DFT results

Task: estimate the HSE06@PBE result for Sn8S3Se3Te2 (Pm) (uniaxial strain ε = +3% along [100]) (remark: doubtful: the k-points may have missed a band edge, or a crossing of bands).
Answer: computed electronic band gap 0.73 eV